Computed values

| Crystal | Symmetry | Functional | Resistivity at 300 K [μΩ cm] |
|---|---|---|---|
| Ni$_{3}$CdInS$_{2}$ | R$\bar{3}$m, no. 166 | PBEsol | 21.9 |